{"compound": "CoMn3O8", "space_group": "R-3m", "method": "r2SCAN+U", "width of the fully spin-polarized energy window below the VBM [eV]": 0.11, "conduction band edge splitting ΔEc between spin channels [eV]": 0.26}
{"compound": "orthorhombic C8H6Br2I3S6", "space_group": "Cmcm, no. 63", "method": "r2SCAN+rVV10", "average Bader volume of C [Å³]": 10.1, "average Bader volume of H [Å³]": 6.7, "average Bader volume of S [Å³]": 24.0, "average Bader volume of I [Å³]": 47.2, "average Bader volume of Br [Å³]": 31.8}